First-principles data

* hexagonal BaAu3Bi3(0001) slab (P6_3/m), 4.8 Å thick film: DFT-r2SCAN (remark: doubtful) average DOS within approximately ±0.2 eV of the Fermi level 0.493 states/eV per atom
* tetragonal Fe4Co3(100) slab (I4/mmm), 7.0 Å thick film: DFT-PBEsol average DOS within approximately ±0.2 eV of the Fermi level 0.991 states/eV per atom, spin polarisation near the Fermi level -60.43 %, maximum spin magnetic moment on a single atom 2.953 μB
* tetragonal ScAuAg(110) slab (I4mm), 7.4 Å thick film: DFT-HSE06 average DOS within approximately ±0.2 eV of the Fermi level 0.568 states/eV per atom
* tetragonal V3CoNi2(110) slab (P4/mmm), 5.3 Å thick film: r2SCAN+rVV10 average DOS within approximately ±0.2 eV of the Fermi level 1.261 states/eV per atom
* tetragonal Ti2TaNbC4(110) slab (P4mm), 6.6 Å thick film: DFT-r2SCAN average DOS within approximately ±0.2 eV of the Fermi level 0.240 states/eV per atom
* double perovskite Ba2YMoO6(110) slab, 5.9 Å thick film: DFT-r2SCAN average DOS within approximately ±0.2 eV of the Fermi level 0.603 states/eV per atom
* monoclinic La3Al4Ge2 (C2/m): rev-vdW-DF2 average DOS within approximately ±0.2 eV of the Fermi level 0.351 states/eV per atom
* tetragonal SrPd2Si2(100) slab (I4/mmm), 8.5 Å thick film: AM05 average DOS within approximately ±0.2 eV of the Fermi level 0.635 states/eV per atom
* Pt8Ni (I4/mmm), (100) surface, 4.1 Å film: DFT-PBEsol (remark: doubtful) average DOS within approximately ±0.2 eV of the Fermi level 2.017 states/eV per atom, spin polarisation near the Fermi level -36.93 %
* SrMgPd, (100)-oriented film, ~8 Å thick, outermost Pd replaced by Ni: DFT-r2SCAN average DOS within approximately ±0.2 eV of the Fermi level 0.438 states/eV per atom
* face-centered cubic palladium(311) slab, 8.2 Å thick film: r2SCAN+SOC average DOS within approximately ±0.2 eV of the Fermi level 1.963 states/eV per atom
* tetragonal Zr2Rh2In(100) slab (P4/mbm), 11.2 Å thick film: DFT-r2SCAN average DOS within approximately ±0.2 eV of the Fermi level 0.514 states/eV per atom
* tetragonal Rh3Pd (P4/mmm): GAM average DOS within approximately ±0.2 eV of the Fermi level 1.648 states/eV per atom, mean Fermi velocity ⟨vF⟩ 3.175 10⁵ m/s
* orthorhombic SrAgAl2Si(010) slab (Imm2), 10.9 Å thick film: vdW-DF-C09 average DOS within approximately ±0.2 eV of the Fermi level 0.369 states/eV per atom
* monoclinic titanium(III) chloride (TiCl3) (C2/c), two-dimensional crystal, 2 ML: DFT (LDA) average DOS within approximately ±0.2 eV of the Fermi level 0.829 states/eV per atom, spin polarisation near the Fermi level 99.64 %, maximum spin magnetic moment on a single atom 0.877 μB
* cubic elemental silver (Ag) (Fm-3m): BLYP average DOS within approximately ±0.2 eV of the Fermi level 0.267 states/eV per atom, mean Fermi velocity ⟨vF⟩ 14.24 10⁵ m/s
* tetragonal TiAlN(100) slab (I-4m2), 4.2 Å thick film: rMS-RPBEl average DOS within approximately ±0.2 eV of the Fermi level 0.750 states/eV per atom
* orthorhombic La3As2S (Immm): r2SCAN+SOC average DOS within approximately ±0.2 eV of the Fermi level 0.301 states/eV per atom
* tetragonal FeCoPtNi(100) slab (I-4m2), 7.3 Å thick film: DFT-HSE06 (remark: doubtful: the cells may be in different spin or electronic states, so their differences needn't come from the stated change) average DOS within approximately ±0.2 eV of the Fermi level 0.317 states/eV per atom, spin polarisation near the Fermi level -29.68 %
* hexagonal NiCo2Ge2(11-20) slab (P-6m2), 7.7 Å thick film: DFT-r2SCAN (remark: not the ground state) average DOS within approximately ±0.2 eV of the Fermi level 0.593 states/eV per atom, spin polarisation near the Fermi level -20.41 %, maximum spin magnetic moment on a single atom 1.644 μB
* orthorhombic Zr6FeCo5(010) slab (Cmmm), 20.0 Å thick film: BEEF-vdW average DOS within approximately ±0.2 eV of the Fermi level 0.733 states/eV per atom, spin polarisation near the Fermi level 28.72 %, maximum spin magnetic moment on a single atom 1.114 μB
* tetragonal Ti2VCN2(001) slab (I4/mmm), 12.7 Å thick film: DFT-HSE06 average DOS within approximately ±0.2 eV of the Fermi level 0.347 states/eV per atom
* orthorhombic Hf3CoGe2(100) slab (Pnma), 10.5 Å thick film: DFT-HSE06 average DOS within approximately ±0.2 eV of the Fermi level 0.494 states/eV per atom
* orthorhombic PdNiGeSi(100) slab (Pmn2_1), 10.0 Å thick film: DFT-r2SCAN average DOS within approximately ±0.2 eV of the Fermi level 0.326 states/eV per atom